DFT results

Task: estimate the ωB97M-V//ωB97X-D3(BJ) result for the reactant complex of the gas-phase abstraction Ru(dmpd)2 + OH → Ru(CH3C(CH2)CHC(CH2)CH2)(dmpd) + H2O (doublet; dmpd: 2,4-dimethylpentadienyl) (remark: not checked against measurements).
Answer: H − H(separated reactants) at 298 K -108.8 kJ/mol

Q: What does r2SCAN+rVV10//rev-vdW-DF2 give for the direct conversion of solid Mo2Cl10 into Mo2Cl10 vapor (molecular solid, P-1, 1 f.u. per primitive cell) (remark: the same calculation in rev-vdW-DF2 missed its lab check on differences between like compounds; the crystal has an imaginary mode; the crystal's electronic state is unsure)?
A: The ΔE_sub (static, no vibrations) is 133.6 kJ/mol and the sublimation enthalpy ΔH_sub at 298 K is 128.9 kJ/mol.

Task: estimate the RPBE result for an O vacancy near the interfaces of HfO2 over SiO2 on Si(001) (2.6 Å into the amorphous SiO2 from interface 1, the upper (001) face of Si against SiO2, total charge 0, reaction: among the atoms of Si-Si + HF, a step that breaks F-H and forms Hf-O, O-Hf, Si-H and Si-F) (remark: one path at one site in one model; the reactants have a lower arrangement; not checked against measurements).
Answer: energy change from the isolated neutral site and gaseous HF to the initial state 0.93 eV

Task: estimate the HSE06 hybrid DFT result for an adatom of Se on free-standing monolayer 2H-MoSe2 (remark: such sites, shapes and spins missed their lab check).
Answer: N_↑ − N_↓ (q = 0) 0.0 μ_B and N_↑ − N_↓ (q = -1) 1 μ_B